First-principles data

r2SCAN predicts that an O atom (bonded to 1 In and 3 Zn; 2.94 Å from the defect) at an O vacancy (charge 0; the missing O was bonded to 1 In, 1 Ga and 2 Zn; nearest metals Ga at 1.5 Å, Zn at 1.7 Å, Zn at 2.1 Å, In at 2.4 Å and Zn at 3.4 Å) in amorphous In-Ga-Zn oxide (In:Ga:Zn = 4:2:3) (remark: not checked against measurements; a learned potential made the glass; with the core hole its sign may differ) has an initial-state O 1s core-level binding energy shift relative to the O average in the defect-free film of -0.29 eV and an O 1s BE shift (initial state only, same atom, defective minus pristine) of 0.12 eV.

r2SCAN+rVV10 predicts that the removal of one surface atom as SiCl4(g) on 4H-SiC(0001) (top Si atoms each bonded to one H) after replacing 9.2 H/nm² with Cl (simulation cell with a 0.98 nm² cross-section parallel to the surface) (remark: not checked against measurements; a rebuilt layer, which a real surface needn't reach; an upper bound; on the hexagonally stacked one of this polytype's two terraces) has an E_removal (easiest site found, any ligands from the surface) of 7.46 eV.

PBEsol on HSE06 geometries predicts that chromium at an interstitial site in zinc-blende SiGe (F-43m) (an ordered alloy, charge +1, spin 5/2, about Td symmetry, nucleus: Si with 4 Ge at 2.39 to 2.47 Å and 1 Cr at 2.51 Å, 2.51 Å from the atom with the most spin, mean of 4 alike) (remark: the isotropic part lacks core polarization) has a ²⁹Si isotropic hyperfine coupling constant of 5.05 MHz and a silicon-29 dipolar hyperfine coupling constant (A∥ − A_iso)/2 of 0.82 MHz.

r2SCAN on r2SCAN+rVV10 geometries gives intact adsorbed AlMe2(OiPr) on (0001)-oriented β-Si3N4 with surface concentrations of 6.0 × 10¹⁴ OH/cm² and 6.0 × 10¹⁴ NH/cm² (adsorbate coverage of 0.67 per nm²) (remark: the surface is metastable, as it has a lower form) an adsorbate-induced vacuum level shift relative to the adsorbate-free surface of -0.24 eV.

r2SCAN+rVV10 predicts that the reaction O-H* + SnMe(NMe2)3 → O-SnMe(NMe2)2* + HNMe2 (first ligand exchange) on α-Al2O3(0001) hydroxylated to 15.3 bridging OH/nm² (calculated in a cell of 1.37 square nanometers) (remark: not checked against measurements; other bonds change too) has an E_rxn (non-interacting reactants to non-interacting products) of -1.37 eV.

rev-vdW-DF2 predicts that the reaction CH3C(CH2)OH* → CH3C(CH)OH* + H* on Ir(100) (remark: this method missed its lab check) has a transition-state energy relative to the adsorbed reactant of 0.32 eV and a transition-state level on the energy profile, with the gas-phase reactant as zero of -1.51 eV.

RPBE//rev-vdW-DF2 gives the reaction NH3* → NH2* + H* on Ru(10-15) precovered with 0.6 cymene per nm² (1.69 nm² cell, cymene: p-cymene) (remark: the barrier may be too high, as the path starts above the reactants' lowest state; the search may have missed a lower arrangement of the layer; the clean surface's cell may differ in width) an ETS(covered) − ETS(clean), both relative to the gas phase of 0.14 eV.

HSE06 on r2SCAN+rVV10 geometries predicts that N-doped tetragonal (P42/nmc) ZrO2 with N on 3.12% of anion sites and charge-compensating O vacancies on 1.56% of O sites (epitaxially matched to polar-phase (001) at -2% in-plane biaxial strain, oriented to minimize its own energy, Zr32O61N2 cell) (remark: not checked against measurements) has a highest occupied state relative to that of the polar Pca2_1 film (anion alignment) of 0.33 eV and a CBO with respect to the polar Pca21 film, aligned at the anions of 0.49 eV.

r2SCAN predicts that interstitial H at the Al3Sc(111)/N-terminated wurtzite AlN(000-1) coincidence interface (1 solute per 1.16 nm², 4:13 surface unit cell match, twist angle 13.9°, AlN strain 3.2% and 3.2%) (remark: this method missed its lab check; an idealized interface, with no sites tried inside the AlN; on the faces it's nearly two separate defects; the conductor would break within itself first; the fracture surfaces are metastable; includes a transfer of charge that parted faces wouldn't have) has a Rice-Wang change in cleavage work per impurity atom (negative when embrittling), impurity left on the AlN side of the cleaved interface of -2.09 eV and a W_sep(segregated) − W_sep(clean) per unit area, solute on the AlN fracture surface of -0.29 J/m².

RPBE predicts that TiSi2 (P6_222) (C40 crystal, shear plane (11-21), shear direction [-12-1-3], cell otherwise free to relax) (remark: not checked against measurements) has an engineering shear strain γm corresponding to the stress maximum of 24.5 %.

HSE06 predicts that substitutional N on an O site near the amorphous HfO2/amorphous InGaZn4O7 interface (at a depth of 1.9 Å in amorphous InGaZn4O7 from interface 2, with 1 Ga, 1 In and 2 Zn nearest neighbors) (remark: one site in one model; shallow levels aren't counted; a nearby site is lower; a lower state of another sort isn't counted; includes a wider rearrangement of the stack; a more oxidized form may be more stable) has an equilibrium charge state for EF = E_VBM of a-InGaZn4O7 of 5 e and a most stable charge state when EF lies at the CBM of a-InGaZn4O7 of -1 e.

B2GP-PLYP-D3(BJ)//ωB97X-D3(BJ) gives gaseous CoCp(CO)(CNMe) (name: carbonyl(cyclopentadienyl)(methyl isocyanide)cobalt) (remark: not checked against measurements; the double hybrid and the other functionals disagree) an adiabatic ionization energy of 7.20 eV and an EA_adiab of -1.94 eV.

r2SCAN+rVV10 gives Hf0.75Zr0.25O2:Mg (6.25 cat%) in the monoclinic P21/c phase with compensating V_O on 3.12% of sites (fully relaxed Hf23Zr7Mg2O62 supercell, one special quasi-random structure) a mean Z* of Mg of 2.24 e, a mean Z* of Hf of 5.08 e, a mean Z* of Zr of 5.15 e and a mean Z* of O of -2.54 e.

rev-vdW-DF2//r2SCAN+rVV10 predicts that the etch step (*O)3Si(NH2) + HCl(g) → (*O)2SiCl(NH2) + *OH (HCl breaking the Si-O back bond) on OH-terminated SiO2(101) (α-cristobalite, single silanols, 4.9 OH nm⁻²) (computational cell spanning 1.63 nm² in the surface plane) (remark: not checked against measurements; a proton is already shared or passed in the adsorbed state) has an adsorption energy E_ads before reaction (negative = exothermic) of -0.80 eV.

LAK on r2SCAN geometries predicts that an O atom (bonded to 3 Ga; 3.07 Å from the defect) at an O vacancy (charge 0; the missing O was bonded to 3 Ga; nearest metals Ga at 1.6 Å, Ga at 2.5 Å, Zn at 2.6 Å, Ga at 2.6 Å and Ga at 3.3 Å) in amorphous InGaZnO_x (In/Ga/Zn molar ratio 1/3/2) (remark: such values missed their lab check; a learned potential made the glass) has a ¹⁷O C_Q of 5.19 MHz.

RPA@PBEsol//r2SCAN+rVV10 gives the reaction 1/2 I2(g) → I(surface) on initially bare Si(100), with buckled dimers (p(2×2)), after adsorbing 5.1 I per nm² (1.18 nm² cell) (remark: r2SCAN+rVV10 missed its lab check on metals) a coverage-averaged reaction energy, 0 → this coverage of -1.88 eV.

HSE06 on r2SCAN+rVV10 geometries gives a monolayer of TiOCl2 isostructural with NbOI2 (relaxed from a polar initial structure) (remark: not checked against measurements; another form is lower than the polar one) a VBM vs. top-side vacuum level at fractional position 0.50 along Γ–X, counted from Γ of -8.666 eV and a conduction band edge at Γ with respect to the vacuum level above the slab of -5.136 eV.

rev-vdW-DF2 gives the reaction ZrBr4* + AlI2* → AlBrI2* + ZrBr3* on D0₂₃-structured ZrAl3(110) with Al termination (remark: this method puts whole depositions too far uphill) a reaction energy for separately adsorbed reactants and products of 0.45 eV.

r2SCAN-D4//ωB97X-D3(BJ) predicts that the gas-phase oxidative addition Rh(MeCp) + PH3 → RhH(MeCp)(PH2) (remark: the same calculation in ωB97M-V missed its lab check on transition metals' reaction enthalpies) has a heat of reaction ΔH at 298 K of -238.7 kJ/mol.

PW6B95-D3(BJ)//ωB97X-D3(BJ) predicts that the vapor-phase ligand metathesis of IrF6 with In(CH3)3 giving Ir(CH3)F5 and In(CH3)2F (remark: not checked against measurements; strong spin-orbit coupling is left out) has a heat of reaction ΔH at 298 K of -122.3 kJ/mol.

r2SCAN+rVV10 gives a wurtzite AlN(0001) thin film sandwiched between RuAl(110) electrodes under short-circuit conditions (8 cation planes thick, CsCl-type RuAl strained to fit the film, abrupt single-domain model, polarized from bottom to top, with one N vacancy in the outermost layer at the bottom interface, one per 83 Å², neutral cell) (remark: not checked against measurements; the electrode is strained by up to 6.2%; an electrode reconstructed) a ΔE_vac (ref. N2, 0 K, uncorrected) of 2.46 eV, a Bader electron transfer ΔN (defect → bottom-electrode atoms) of 1.43 and a defect-to-top-electrode electron transfer (Bader, electrode atoms only) of -0.08.

ωB97M-V//ωB97X-D3(BJ) gives the product complex of the gas-phase protolysis NiCp2 + PH3 → Ni(PH2)Cp + CpH (total spin 1) (remark: not checked against measurements) a 298 K enthalpy referenced to the isolated reactants of 78.9 kJ/mol.

r2SCAN with a full core hole predicts that an O atom (of a hydroxyl; neighbours Zn at 2.00 Å (which has 5 O), Zn at 2.05 Å (4 O), In at 2.21 Å (5 O); H at 1.001 Å; 1.0 Å from the defect) at interstitial H (charge +1; as a hydroxyl; nearest metals Zn at 2.4 Å, Zn at 2.4 Å, In at 2.5 Å, Ga at 2.6 Å and Ga at 2.9 Å) in amorphous InGaZnO4 (cooled at 3 K/ps) (1 eV broadening, energy scale calibrated to ZnO's measured peak) (remark: not checked against measurements; a learned potential made the glass; includes a lasting rearrangement of the glass) has an O K-edge absorption cross section at the 1st of 3 peaks of 1.70 Mb, a cross section at the 2nd of 3 maxima in the O K-edge NEXAFS of 0.43 Mb and an O K-edge NEXAFS cross section at the 3rd of 3 maxima of 0.38 Mb.

r2SCAN + Landauer transport predicts that Ti at the Σ5 (210)[001] symmetric tilt grain boundary in fcc Al (substituting for Al, 2.8 solute atoms per nm²) (remark: this method missed its lab check on pure metals' clean boundaries; may not be converged) has a solute-induced increase in specific grain boundary resistance of 0.272 fΩ m², a specific resistance of 0.709 fΩ m², a mean probability of electron backscattering at the interface of 50.0 % and a G/A (Landauer) of 0.7058 ×10¹⁵ S/m².